Calculations on Ti₃TaFe₂NiIrAs₄ (Pmm2, no. 25) (gap: own, wavelength: 365, period: 100, width: 30, height: 150) with Meep, on r²SCAN with the gap of VASP's r²SCAN yield a wire-grid extinction ratio at 365 nm of 47.6 dB and a wire-grid transmittance at 365 nm of 60 %.

Calculations on LiCaCuSiS4 (P21/c) with r²SCAN yield a volume of 20 Å³/atom.

With r²SCAN, we obtain for a (110)-oriented surface of Tl₂ZnSiTe₄ (I4̄2m, no. 121) (remark: may be polar) a surface energy of 0.4 J/m2.

With HSE, we obtain for Cs₂Hg₂Cd₄Te₇ (P4₂nm, no. 102) a calculated band gap of 1.8 eV.